{"compound": "HfP2O6F2", "space_group": "P-3m1", "system": "two-dimensional (2D) nanosheet, 3 ML", "method": "r²SCAN+D3(BJ)-ATM", "ionization potential [eV]": 8.3}
{"compound": "Mg2La", "space_group": "P63/mmc", "system": "Cd substituting for Mg (Cd_Mg) (site 1 of 2), on 1 of 24 sublattice sites", "method": "PET-OMat-S (machine-learned potential)", "substitution energy [eV]": -0.5}
{"compound": "Bi3Se3O", "space_group": "P63/m", "system": "Cl substituting for O (Cl_O), on 1 of 4 sublattice sites", "method": "PBEsol", "remark": "doubtful", "substitution energy [eV]": 1.3}
{"compound": "VNiSi", "space_group": "Pnma", "method": "HISS", "calculated band gap [eV]": 0.0}
{"compound": "Cd2Zn5S5Se2", "space_group": "R3m", "system": "neutral vacant Zn site (Va_Zn) (site 1 of 5), periodic cell with 42 atoms", "method": "r²SCAN+D3(BJ)-ATM", "remark": "doubtful: the moment doesn't fit the electron count, so bands are partly filled on this k-mesh", "net spin moment of the cell [μB]": 0.985, "largest spin moment on one atom [μB]": 0.142}
{"compound": "ScRh3Si7", "space_group": "R-3c", "system": "Al substituting for Si (Al_Si) (9-fold site), on 1 of 28 sublattice sites", "method": "r2SCAN", "lattice constant a [Å]": 7.538, "lattice constant c [Å]": 19.64, "mean distance from the doped site to its 9 nearest neighbours [Å]": 2.611, "change in volume per atom [%]": 0.329}
{"compound": "Co3Si", "space_group": "Cmcm", "method": "r2SCAN", "energy of formation [eV per atom]": -0.3}
{"compound": "Sc6PtTe2(10-10) surface", "space_group": "P-62m", "system": "6.7 Å thick layer", "method": "r2SCAN", "surface energy [J/m²]": 0.9}
{"compound": "HfTiSe3Te", "space_group": "P21/m", "system": "vanadium substituting for Ti, on 1 of 4 sublattice sites", "method": "PET-OMat-S (machine-learned potential)", "remark": "doubtful: it includes the strain energy of another functional's geometry", "substitution energy [eV]": 1.5}
{"compound": "InSnBi", "space_group": "P3m1", "system": "neutral vacant Sn site (Va_Sn), periodic cell with 27 atoms", "method": "LDA", "density of states within about 0.4 eV of the Fermi level [states/eV per atom]": 0.523}
{"compound": "BaRh2GeP", "system": "(100) film, about 8 Å thick, with Ir for the outermost Rh", "method": "r2SCAN", "density of states within about 0.2 eV of the Fermi level [states/eV per atom]": 0.549}
{"compound": "MoReS3Te", "space_group": "Pm", "system": "neutral Mo interstitial (Mo_i), periodic cell with 24 atoms", "method": "r²SCAN+rVV10", "density of states within about 0.4 eV of the Fermi level [states/eV per atom]": 0.471}
{"compound": "Hg2NbF6", "space_group": "P-31m", "system": "neutral Nb antisite on the Hg site (Nb_Hg), 27-atom supercell, elemental reference states", "method": "r²SCAN+SOC", "remark": "doubtful: it includes the strain energy of another functional's geometry", "defect formation energy [eV]": 2.4}
{"compound": "Hf2N", "space_group": "Pnnm", "system": "neutral vacant N site (Va_N), supercell of 24 atoms, under nitrogen-rich conditions", "method": "PBEsol", "defect formation energy [eV]": 4.1}
{"compound": "Cd6SSeTe4", "space_group": "Cm", "system": "neutral vacant Cd site (Va_Cd) (site 5 of 6), periodic cell with 24 atoms", "method": "PBEsol", "mean outward shift of the defect site's first shell of neighbours [Å]": -0.089, "largest shift of a host atom [Å]": 0.302}
{"compound": "Mo12PtGe3", "space_group": "Pmmm", "system": "Ga substituting for Ge (Ga_Ge) (site 2 of 2), on 1 of 6 sublattice sites", "method": "PET-MAD-S 1.6 (machine-learned potential)", "substitution energy [eV]": -0.1}